Calculated properties

At the r²SCAN ΔSCF on r²SCAN+rVV10 geometries level, a C atom (bonded to 3 H and Si; one of 3 alike) of intact adsorbed SiHMe3 on hydroxylated m-HfO2(-111) with terminal and bridging OH coverages of 2.3 and 2.3 nm⁻² (surface coverage 0.76 nm⁻²) (remark: its lab check passed, but had no case like this) shows a C 1s BE (vs. E_vac of the adsorbate-free surface, one-point calibration to experiment) of 289.59 eV.

According to HSE06 ΔSCF on r²SCAN+rVV10 geometries, a C atom (bonded to O and Cr, and to Si of the surface) of intact adsorbed Cr(CO)6 on bare Si(100) p(2×2) surface with tilted dimers (surface coverage 0.85 nm⁻²) (remark: its lab check passed, but had no case like this; less sure, as electrons probably drifted into a level that the hole pulls down) has a C 1s BE (vs. E_vac of the adsorbate-free surface, one-point calibration to experiment) of 290.88 eV.

According to r²SCAN ΔSCF on r²SCAN+rVV10 geometries, a C atom (bonded to 3 H and Ga; one of 3 alike) of intact adsorbed GaMe3 on α-SiO2(0001) (quartz) with 9.7 geminal Si–OH groups per nm² (surface coverage 0.70 nm⁻²) (remark: its lab check passed, but had no case like this) has a C 1s BE (vs. E_vac of the adsorbate-free surface, one-point calibration to experiment) of 288.71 eV.

According to r²SCAN ΔSCF on r²SCAN+rVV10 geometries, a C atom (in C3H9Si; bonded to 3 H and Si; one of 3 alike) of the adsorbed product of the step O-H* + SiMe3Cl → O-SiMe3* + HCl on hydroxyl-terminated α-Al2O3(0001) at a bridging OH coverage of 15.3 nm⁻² (surface coverage 0.73 nm⁻²) (remark: its lab check passed, but had no case like this; the product may have lower forms) has a C 1s BE (vs. E_vac of the adsorbate-free surface, one-point calibration to experiment) of 288.36 eV.

At the r²SCAN ΔSCF on r²SCAN+rVV10 geometries level, a C atom (in C8H24N4Ta; bonded to 3 H and N; one of 8 alike) of reacted Ta(NMe2)5 (split into C8H24N4Ta (on Mo) and C2H6N (on Mo)) on clean Mo(110) (surface coverage 0.89 nm⁻²) (remark: its lab check passed, but had no case like this; other products may be lower; the hole is probably overscreened in this small cell; a charge-transfer final state, so the main line may lie higher) shows a C 1s core-level binding energy relative to EF (calibrated against one experimental peak) of 286.09 eV.

At the RPBE ΔSCF on r²SCAN+rVV10 geometries level, a C atom (bonded to 3 H and N; C-N 1.47 Å; one of 6 alike) of intact adsorbed Ti(NMe2)4 on clean (110) surface of RuAl (surface coverage 1.00 nm⁻²) (remark: its lab check passed, but had no case like this) shows a C 1s core-level binding energy relative to EF (calibrated against one experimental peak) of 285.39 eV.

At the PBEsol ΔSCF on r²SCAN+rVV10 geometries level, a C atom (bonded to 3 H and C; one of 2 alike) of intact adsorbed AlMe2(OiPr) on NH2/NH-terminated β-Si3N4(0001) with 6.0 NH2 nm⁻² and 6.0 NH nm⁻² (surface coverage 0.67 nm⁻²) (remark: its lab check passed, but had no case like this) shows a C 1s BE (vs. E_vac of the adsorbate-free surface, one-point calibration to experiment) of 288.47 eV.

At the r²SCAN ΔSCF on r²SCAN+rVV10 geometries level, a C atom (in C7H9Ru; bonded to H, 2 C and Ru; one of 4 alike) of the adsorbed product of the step Ru(EtCp)2 → Ru(EtCp)* + EtCp* on Ru(0001), with a quarter layer of O in hcp hollows (2×2) (coverage 0.99 per nm²) (remark: its lab check passed, but had no case like this; the product may have lower forms) shows a C 1s core-level binding energy relative to EF (calibrated against one experimental peak) of 284.81 eV.

At the PBEsol ΔSCF on r²SCAN+rVV10 geometries level, a C atom (bonded to O and Ir of the surface) of reacted CF (split into CO (with O from the slab, on Ir) and F (on Ir)) on 0.25 ML O(fcc)/Ir(111)-(2×2) (surface coverage 0.98 nm⁻²) (remark: its lab check passed, but had no case like this; other products may be lower) shows a C 1s core-level binding energy relative to EF (calibrated against one experimental peak) of 286.04 eV.

At the HSE06 ΔSCF on r²SCAN+rVV10 geometries level, a C atom (in C2H6N; bonded to 3 H and N; one of 2 alike) of the adsorbed product of the step Hf(NMe2)4 → Hf(NMe2)3* + NMe2* on clean (110) surface of GaAs (surface coverage 0.74 nm⁻²) (remark: its lab check passed, but had no case like this; the product may have lower forms) shows a C 1s BE (vs. E_vac of the adsorbate-free surface, one-point calibration to experiment) of 290.00 eV.